{"compound": "TbPoF", "space_group": "P213", "method": "r²SCAN", "compression modulus [GPa]": 61}
{"compound": "Re3CN", "space_group": "R3m", "method": "r²SCAN", "magnetic moment per atom [μB/atom]": 0.00}
{"compound": "CdAsP", "space_group": "I212121, no. 24", "system": "(211) facet", "method": "r²SCAN", "surface energy γ [J m⁻²]": 0.59}
{"compound": "Ca4DyO5", "space_group": "R-3m, no. 166", "method": "r²SCAN", "compression modulus [GPa]": 127}
{"compound": "HfPdAu", "space_group": "I4mm, no. 107", "method": "r²SCAN", "spin polarization of the current (negative for minority spin) [%]": 0.00, "smallest principal plasma frequency [eV]": 4.07, "intraband plasma frequency maximised over crystal directions [eV]": 4.83, "ρλ product [10⁻¹⁶ Ω m²]": 16.0, "product of bulk resistivity and mean free path along the most favourable axis [10⁻¹⁶ Ω m²]": 14.9, "resistivity × electron MFP, worst axis [10⁻¹⁶ Ω m²]": 18.8}
{"compound": "MgCd2GeTe2Se2", "space_group": "R3m, no. 160", "method": "DD-RSH-CAM with spin-orbit coupling", "calculated E_g^dir − E_g (DD-RSH-CAM) [eV]": 0.00}
{"compound": "LiTaO2", "space_group": "R3m, no. 160", "method": "HSE", "remark": "or more", "smallest HSE06 direct gap between the top two valence bands near the band edge [eV]": 3.00}
{"compound": "Ga4SnS4", "space_group": "Pa-3, no. 205", "method": "HSEsol", "magnetic moment per atom [μB/atom]": 0.00}
{"compound": "ordered Zn2Ge0.5Si0.5S2", "space_group": "R3m, no. 160", "system": "temperature: 300", "method": "Boltzmann equation in the hybrid HSE06", "κ_l,avg (HSE06, T = 300 K) [W/m·K]": 23.7, "HSE06 Boltzmann-transport lattice thermal conductivity κ_l along the poorest-conducting direction at 300 K [W/m·K]": 22.35, "ratio of κ_L along the most conductive direction to that along the least conductive at 300 K (Boltzmann transport, HSE06)": 1.09, "avg. phonon linewidth/frequency (300 K, BTE, HSE06) [%]": 1.79, "off-diagonal share of the lattice thermal conductivity at 300 K in an HSE06 BTE calculation [%]": 0.89}
{"compound": "ZnGa4ON4", "space_group": "P3m1, no. 156", "method": "HSE", "calculated smallest direct band-gap energy E_g,dir [eV]": 2.01, "calculated band-gap energy (incl. SOC) [eV]": 2.00}
{"compound": "NaCa2ScO4", "space_group": "Cmmm, no. 65", "system": "temperature: 300, grain: 20", "method": "r²SCAN", "r2SCAN-BTE phonon thermal conductivity at 300 K, maximised over all directions [W/m·K]": 12.40, "lattice contribution to the thermal conductivity at 300 K (directional average, single isotope per element, r2SCAN + BTE) [W/m·K]": 10.53, "four-phonon contribution to the total scattering rate of heat-carrying phonons at 300 K (BTE, r2SCAN) [%]": 10.4, "phonon mean free path at 50% cumulative lattice thermal conductivity at 300 K (BTE, r2SCAN) [nm]": 38.1, "κ_L along a at 300 K (BTE, r2SCAN) [W/m·K]": 9.71, "b-axis lattice thermal conductivity at 300 K from the Boltzmann transport equation with r2SCAN [W/m·K]": 9.30}
{"compound": "orthorhombic CoTe2", "space_group": "Pnnm, no. 58", "method": "r²SCAN", "largest site-resolved magnetic moment [μB]": 1.17, "magnetisation μ_0M [T]": 0.17, "Fermi-level spin polarization magnitude [%]": 100, "energy change from FM to the most stable non-FM ordering [meV per magnetic atom]": 86}